First-principles data

With r2SCAN on r2SCAN+rVV10 geometries, we obtain for a C atom (in C5H7O2; bonded to O and 2 C; one of 2 alike) of reacted acetylacetone (enol) (split into C5H7O2 (on Si) and H (on N)) on bare β-Si3N4(10-10) (coverage 0.76 per nm²) (remark: other products may be lower; less sure, as electrons probably drifted into a level that the hole pulls down) a Q_Bader of C (final state, incl. core-hole charge) of -0.48 e and an increase in the adsorbate's Bader electron population with the core hole (an overestimate of the charge transfer) of 0.83.
Calculations on the C_i-Ti_Si associate in 4H-CSi (4H host, complex of charge -2 spanning the Si site (4 C atoms 1.88–1.89 Å away) and the C site (4 Si atoms 1.88–1.90 Å away)) with r²SCAN yield a Bader effective charge of an individual C atom at a distance of 1.0 Å from the defect center of -1.72 e, a Bader effective charge of an individual C atom at a distance of 1.4 Å from the defect center of -1.72 e, a Bader effective charge of an individual C atom at a distance of 2.3 Å from the defect center of -2.60 e, a Bader effective charge of an individual Si atom at a distance of 2.3 Å from the defect center of 2.79 e, a Bader effective charge of an individual Si atom at a distance of 2.4 Å from the defect center of 2.75 e and a Bader effective charge of an individual C atom at a distance of 2.6 Å from the defect center of -2.59 e.